DFT results

[r²SCAN+rVV10] monoclinic LaICl2 in #11: mean Bader charge (La) = 2.05 e, mean Bader charge (I) = -0.60 e, mean Bader charge (Cl) = -0.73 e
[r²SCAN] hexagonal CuFe3Nb2 in #194: mean Bader charge (Nb) = 0.83 e, mean Bader charge (Fe) = -0.34 e, mean Bader charge (Cu) = -0.64 e
[r²SCAN+rVV10] tetragonal La4GeAs2 in #122: mean Bader charge (La) = 1.35 e, mean Bader charge (Ge) = -1.87 e, mean Bader charge (As) = -1.77 e
[r²SCAN] monoclinic Ca2TeO5 in #15: mean Bader charge (Ca) = 1.62 e, mean Bader charge (Te) = 3.40 e, mean Bader charge (O) = -1.33 e
[r²SCAN] rhombohedral Zn9Ti2Zr in #166: mean Bader charge (Zr) = 1.41 e, mean Bader charge (Ti) = 1.16 e, mean Bader charge (Zn) = -0.41 e
[r²SCAN+rVV10] orthorhombic AuICl2 in #62: mean Bader charge (Au) = 0.51 e, mean Bader charge (I) = 0.27 e, mean Bader charge (Cl) = -0.39 e
[r²SCAN] monoclinic TiU3K4N8 in #5: mean Bader charge (K) = 0.78 e, mean Bader charge (U) = 2.40 e, mean Bader charge (Ti) = 2.00 e, mean Bader charge (N) = -1.54 e
[r²SCAN+rVV10] monoclinic PaNaKTe3 in #11: mean Bader charge (K) = 0.78 e, mean Bader charge (Na) = 0.86 e, mean Bader charge (Pa) = 1.92 e, mean Bader charge (Te) = -1.19 e
[r²SCAN+rVV10] tetragonal Bi4Y5P in #87: mean Bader charge (Y) = 1.73 e, mean Bader charge (Bi) = -1.68 e, mean Bader charge (P) = -1.95 e
[r²SCAN] trigonal Sc2LaS3 in #164: mean Bader charge (La) = 1.36 e, mean Bader charge (Sc) = 1.68 e, mean Bader charge (S) = -1.57 e
[r²SCAN+rVV10] orthorhombic InNdBa2S5 in #36: mean Bader charge (Ba) = 1.49 e, mean Bader charge (Nd) = 1.93 e, mean Bader charge (In) = 1.30 e, mean Bader charge (S) = -1.24 e
[r²SCAN+U] Rb2CaNpO4 in P2/m: mean Bader charge (Rb) = 0.81 e, mean Bader charge (Ca) = 1.56 e, mean Bader charge (Np) = 2.40 e, mean Bader charge (O) = -1.39 e
[r²SCAN+rVV10] rhombohedral SnCr4Te8 in #166: mean Bader charge (Cr) = 0.97 e, mean Bader charge (Sn) = 0.84 e, mean Bader charge (Te) = -0.59 e
[r²SCAN] rhombohedral PtZnSr3O6 in #167: mean Bader charge (Sr) = 1.60 e, mean Bader charge (Zn) = 1.26 e, mean Bader charge (Pt) = 1.45 e, mean Bader charge (O) = -1.25 e
[r²SCAN+U+rVV10] Cs2AgMnCl5 in Cmc21: mean Bader charge (Cs) = 0.86 e, mean Bader charge (Ag) = 0.57 e, mean Bader charge (Mn) = 1.43 e, mean Bader charge (Cl) = -0.74 e
[r²SCAN] hexagonal AlNiLa3S7 in #173: mean Bader charge (La) = 1.96 e, mean Bader charge (Ni) = 0.83 e, mean Bader charge (Al) = 2.35 e, mean Bader charge (S) = -1.30 e